DFT results

DFT (r2SCAN) predicts that an O atom (bonded to 1 In, 1 Ga and 1 Zn; 2.76 Å from the defect) at an O vacancy holding one H (charge +1; as H on metal; the missing O was bonded to 1 In, 2 Ga and 1 Zn; nearest metals Ga at 2.0 Å, Ga at 2.0 Å, Zn at 2.1 Å, In at 2.4 Å and Zn at 3.7 Å) in InGaZnO4 (amorphous, low density, 5.24 g/cm³) (remark: not checked against measurements; a learned potential made the glass; the structure isn't a minimum in HSE06; without the cell's charged background, about 0.2 eV higher per unit of positive charge; with the core hole its sign may differ) has an initial-state chemical shift of the O 1s binding energy from its mean in the defect-free film of -0.27 eV and an O 1s binding energy shift in the initial-state approximation, relative to the same atom without the defect of 0.41 eV. DFT (r2SCAN) predicts that an O atom (bonded to 1 In, 1 Ga and 1 Zn; 3.88 Å from the defect) at interstitial H (charge -1; as a hydroxyl; nearest metals In at 2.4 Å, In at 2.5 Å, Ga at 2.6 Å, Zn at 2.7 Å and Zn at 2.8 Å) in non-crystalline In–Ga–Zn oxide with [In]:[Ga]:[Zn] = 3:1:2 (remark: not checked against measurements; a learned potential made the glass; metals trap two of the electrons, and in HSE06 such forms are almost never as stable as charge +1; without the cell's charged background, about 0.2 eV higher per unit of positive charge; with the core hole its sign may differ) has an initial-state chemical shift of the O 1s binding energy from its mean in the defect-free film of -0.23 eV and an O 1s binding energy shift in the initial-state approximation, relative to the same atom without the defect of 0.11 eV. DFT (r2SCAN) predicts that an O atom (bonded to 3 In and 1 Ga; 2.81 Å from the defect) at an O vacancy holding one H (charge +1; as H on metal; the missing O was bonded to 1 In and 2 Ga; nearest metals Ga at 1.8 Å, Ga at 2.2 Å, In at 2.3 Å, In at 3.2 Å and Ga at 3.2 Å) in amorphous In-Ga oxide (In:Ga = 3:1) (remark: not checked against measurements; a learned potential made the glass; without the cell's charged background, about 0.2 eV higher per unit of positive charge; with the core hole its sign may differ) has an initial-state chemical shift of the O 1s binding energy from its mean in the defect-free film of 0.79 eV and an O 1s binding energy shift in the initial-state approximation, relative to the same atom without the defect of 0.06 eV. DFT (r2SCAN) predicts that an O atom (bonded to 1 Ga and 3 Zn; 2.60 Å from the defect) at interstitial H (charge -1; as a hydroxyl; nearest metals Zn at 2.5 Å, In at 2.6 Å, In at 2.6 Å, Ga at 2.7 Å and Zn at 2.9 Å) in amorphous In-Ga-Zn oxide (In:Ga:Zn = 5:1:6) (remark: not checked against measurements; a learned potential made the glass; it may ionize in a larger cell; metals trap two of the electrons, and in HSE06 such forms are almost never as stable as charge +1; without the cell's charged background, about 0.2 eV higher per unit of positive charge; with the core hole its sign may differ) has an initial-state chemical shift of the O 1s binding energy from its mean in the defect-free film of 0.06 eV and an O 1s binding energy shift in the initial-state approximation, relative to the same atom without the defect of -0.09 eV.